Simulation summary

| compound | space group | functional | result |
|---|---|---|---|
| K2MoO9P2 | C2/c | r2SCAN | vibrational free energy (50 K) 83 meV/atom; vibrational free energy (100 K) 80 meV/atom; vibrational free energy (200 K) 70 meV/atom; vibrational free energy (298 K) 52 meV/atom; vibrational free energy (600 K) -35 meV/atom; vibrational free energy (1000 K) -203 meV/atom |
| AgCd2GaTe4 | I-42m | r2SCAN+rVV10 | percent change of axes for 1 percent of volume (a) 0.33; percent change of axes for 1 percent of volume (c) 0.34 |
| HgNd2O4 | C2/m | r2SCAN | strongest infrared line 269 cm-1; strongest infrared line's intensity 1107 km/mol; total infrared intensity 4947 km/mol; highest polar longitudinal frequency 712 cm-1 |
| HoNaRb2F6 | I4/m | r2SCAN | mean on site force constant (Rb) 31 N/m; mean on site force constant (Na) 71 N/m; mean on site force constant (Ho) 329 N/m; mean on site force constant (F) 83 N/m |